Within DFT-r2SCAN, copper (Cu) is found to have a mean density of states in a window of roughly ±0.2 eV centred on E_F of 0.285 states/eV per atom, a Fermi velocity averaged over the Fermi surface of 11.41 10⁵ m/s, a Hill-averaged shear modulus G_H of 57.72 GPa, a polycrystalline Young's modulus (Hill) of 155.0 GPa, an elastic constant C11 of 202.2 GPa and an elastic constant C12 of 144.9 GPa. In experiments on Cu (Fm-3m), the shear modulus is 44.1 GPa (polycrystal, 298 K, annealed), the Young's modulus is 130 GPa (fcc, 298 K), the C11 is 168.3 GPa (single crystal, 298 K) and the C12 is 123.9 GPa (single crystal, 298 K).

PdCdSb3 (I4mm) was studied in DFT-PBE (remark: doubtful), where its mean density of states in a window of roughly ±0.2 eV centred on E_F equals 0.488 states/eV per atom.

Pt3Zn3As2 (Pmm2) was studied in DFT-PBEsol, where its mean density of states in a window of roughly ±0.2 eV centred on E_F equals 0.432 states/eV per atom.

Within DFT-PBE, NbRuCN (P3m1) is found to have a mean density of states in a window of roughly ±0.2 eV centred on E_F of 0.642 states/eV per atom, a Fermi velocity averaged over the Fermi surface of 2.998 10⁵ m/s, a Drude plasma energy ħω_p averaged over directions of 4.212 eV, a basal-plane Drude plasma energy ħω_p of 4.727 eV, an intraband plasma frequency ω_p (E ∥ c) of 2.922 eV and a mean ρ_0 × λ over crystal directions of 9.215 10⁻¹⁶ Ω m².

BiSbN2Cl2 (Cmmm) (at a pressure of 1.5 GPa) was studied in WC (remark: doubtful), where its mean density of states in a window of roughly ±0.2 eV centred on E_F equals 0.322 states/eV per atom.

Within WC, Hf3Zr2N5 (R-3m) (under biaxial strain of -0.5% in the (0001) plane) is found to have a mean density of states in a window of roughly ±0.2 eV centred on E_F of 0.332 states/eV per atom.

Within WC, RuRh2CoAl4 (P4mm) (under biaxial strain of -1.5% in the (001) plane) is found to have a mean density of states in a window of roughly ±0.2 eV centred on E_F of 0.286 states/eV per atom.

Within DFT-r2SCAN, IrO2 (P42/mnm) is found to have a mean density of states in a window of roughly ±0.2 eV centred on E_F of 0.473 states/eV per atom.

HfFeCoNi (Pmm2) was studied in DFT-PBEsol, where its mean density of states in a window of roughly ±0.2 eV centred on E_F equals 0.947 states/eV per atom, its Fermi velocity averaged over the Fermi surface equals 2.246 10⁵ m/s, its spin polarization around the Fermi energy equals -66.50 % and its highest spin moment of any atom equals 2.573 Bohr magnetons.

Within DFT-r2SCAN, SnSi4C2Ge3 (Cm) ([001] axis strained uniaxially by +2%) is found to have a mean density of states in a window of roughly ±0.2 eV centred on E_F of 0.107 states/eV per atom.

Within DFT-PBEsol, Ti3Nb2N5 (R-3m) (at a pressure of 12 GPa) is found to have a mean density of states in a window of roughly ±0.2 eV centred on E_F of 0.387 states/eV per atom.

rock-salt TiN (Fm-3m) (+2% biaxial strain in the (110) plane, other dimensions held) was studied in DFT-PBEsol, where its mean density of states in a window of roughly ±0.2 eV centred on E_F equals 0.427 states/eV per atom, its Fermi velocity averaged over the Fermi surface equals 6.967 10⁵ m/s, its energy difference ΔE with respect to the unstrained lattice equals 14.85 meV atom⁻¹ and its mean in-plane normal stress in the tension-positive convention equals 13.27 GPa.